First-principles data

At the WC level, the (10-10) surface of NiGe [P6/mmm] (5.7 Å film) (remark: doubtful: the k-mesh, or the interpolation on it, may be too coarse) shows a density of states within about 0.2 eV of the Fermi energy of 0.638 states/eV per atom.
According to HSE06, a (101) slab of VWSn [I4/mmm] (12.5-Å-thick slab) has a density of states within about 0.2 eV of the Fermi energy of 0.585 states/eV per atom.
According to HSE06, a (101) slab of Zr3Ti2Ag [P4/mmm] (11.9-Å-thick slab) has a density of states within about 0.2 eV of the Fermi energy of 0.708 states/eV per atom.
According to HSE06, a (110) slab of Ni3InAl2 [P4/mmm] (4.1-Å-thick slab) has a density of states within about 0.2 eV of the Fermi energy of 0.545 states/eV per atom.
According to HSE06, a slab model of the (11-20) surface of SrAl (thickness ≈ 9 Å, In substituted for the outermost Al) has a density of states within about 0.2 eV of the Fermi energy of 0.813 states/eV per atom.
According to r2SCAN, the (10-10) surface of Au3Ag3Ga [P63/m] (13.1 Å film) has a density of states within about 0.2 eV of the Fermi energy of 0.303 states/eV per atom.
According to r2SCAN, a (10-10) film of Ag5Al (about 9 Å thick ({11-20} on the underlying hexagonal axes), with Li for the outermost Ag) (remark: doubtful) has a density of states within about 0.2 eV of the Fermi energy of 0.304 states/eV per atom.
At the PBEsol level, a (010) slab of TiV2C2 [Immm] (6.0-Å-thick slab) shows a density of states within about 0.2 eV of the Fermi energy of 0.718 states/eV per atom.
According to PBEsol, a (0001) slab of Co3Ga2Al2 [R-3m] (12.8-Å-thick slab) has a density of states within about 0.2 eV of the Fermi energy of 0.743 states/eV per atom.
According to mBEEF, sodium nickelate (NaNiO2) [Pmmn] (remark: doubtful: a missing or small moment may come from starting with too little spin, or none) has a density of states within about 0.2 eV of the Fermi energy of 0.231 states/eV per atom.
According to r2SCAN+SOC, Ca4La [R-3m] has a density of states within about 0.2 eV of the Fermi energy of 1.451 states/eV per atom.
According to PBEsol, a (110) film of Zr3Ag5 (about 7 Å thick, with Mg for the outermost Ag) has a density of states within about 0.2 eV of the Fermi energy of 0.890 states/eV per atom.
At the HSE06 level, a (0001) slab of C40 titanium disilicide [P6222] (8.7-Å-thick slab) shows a density of states within about 0.2 eV of the Fermi energy of 0.319 states/eV per atom.
At the HSE12 level, a (010) slab of Ti3Ir2NiIn2Al [Amm2] (19.0-Å-thick slab) shows a density of states within about 0.2 eV of the Fermi energy of 0.248 states/eV per atom.
According to r2SCAN+SOC, a (100) slab of Rh3BSn [I4/mcm] (11.4-Å-thick slab) has a density of states within about 0.2 eV of the Fermi energy of 0.396 states/eV per atom.
At the LDA level, the (10-10) surface of GaAl2C [P63/mmc] (13.2 Å film) shows a density of states within about 0.2 eV of the Fermi energy of 0.166 states/eV per atom.
At the LDA (VWN) level, a slab model of the (001) surface of thulium (Tm) (~8 Å thick) (remark: doubtful) shows a density of states within about 0.2 eV of the Fermi energy of 15.87 states/eV per atom, a spin polarization P close to the Fermi level of -96.09 % and a maximum atom-resolved spin moment of 1.134 Bohr magnetons.
According to r2SCAN, ordered Ta0.5Nb0.5W3 [Imm2] has a density of states within about 0.2 eV of the Fermi energy of 0.339 states/eV per atom.
At the PBEsol level, a (10-10) slab of Mg2YPd4Al [R-3m] (3.9-Å-thick slab) (remark: doubtful) shows a density of states within about 0.2 eV of the Fermi energy of 0.439 states/eV per atom.
At the r2SCAN level, a (100) slab of Ti7Nb3 [C2/m] (13.0-Å-thick slab) shows a density of states within about 0.2 eV of the Fermi energy of 1.533 states/eV per atom.
According to HISS, the (110) surface of ScV4Ru5 [P4/mmm] (4.2 Å film) has a density of states within about 0.2 eV of the Fermi energy of 0.630 states/eV per atom.
At the HISS level, the (110) surface of YAg2Al [Fm-3m] (7.1 Å film) shows a density of states within about 0.2 eV of the Fermi energy of 0.421 states/eV per atom.
At the HSE03 level, the (001) surface of FePtNi [C2] (10.6 Å film) (remark: doubtful: the run may have ended in a false, metastable or unconverged electronic or spin state) shows a density of states within about 0.2 eV of the Fermi energy of 0.377 states/eV per atom, a spin polarization P close to the Fermi level of -29.59 % and a maximum atom-resolved spin moment of 3.592 Bohr magnetons.
At the LDA level, a (11-20) slab of vanadium digermanide (VGe2) [P6222] (4.0-Å-thick slab) shows a density of states within about 0.2 eV of the Fermi energy of 0.736 states/eV per atom.
At the r2SCAN level, a (100) slab of Sc2Ti2Sn2O [I4/mmm] (10.3-Å-thick slab) shows a density of states within about 0.2 eV of the Fermi energy of 0.988 states/eV per atom.
According to OFR2, Ba5Sr4Mg [P4/mmm] has a density of states within about 0.2 eV of the Fermi energy of 1.454 states/eV per atom.
At the r2SCAN level, Cu2RhSe4 [P2/m] shows a density of states within about 0.2 eV of the Fermi energy of 0.457 states/eV per atom.
According to LDA, a (001) slab of ScPd4As2 [P42/mnm] (8.0-Å-thick slab) has a density of states within about 0.2 eV of the Fermi energy of 0.756 states/eV per atom.
According to HSE06, MoPAs [C2/m] has a density of states within about 0.2 eV of the Fermi energy of 0.139 states/eV per atom.
At the SCAN+rVV10 level, a (001) slab of TiGa [I41/amd] (19.2-Å-thick slab) shows a density of states within about 0.2 eV of the Fermi energy of 0.658 states/eV per atom.
At the LDA level, the (110) surface of Y4ScCu5 [P4/mmm] (7.2 Å film) (remark: doubtful) shows a density of states within about 0.2 eV of the Fermi energy of 0.911 states/eV per atom.
At the r2SCAN+SOC level, a (0001) slab of Ti2Pt3Zn2 [R-3m] (19.9-Å-thick slab) shows a density of states within about 0.2 eV of the Fermi energy of 0.435 states/eV per atom.